According to r2SCAN+rVV10, triclinic Mo₂W₂Se₇S (P1, #1) has a mean atomic volume of 20.4 Å³/atom.